Calculated properties

AlTi4N3 (P63/mmc), partner: Ni(111) | a learned potential, on a structure that it relaxed and DFT didn't | ML force field W_adh for the interface with Ni(111) (MLFF-optimised structure, not re-optimised by DFT): 1.58 J/m² | wetting ratio Wad/2γ with Ni(111) (ML potential at its own optimized geometry, not DFT-optimized): 0.33 | γ_int with Ni(111) (MLIP energy and relaxation, not DFT-relaxed): 3.01 J/m²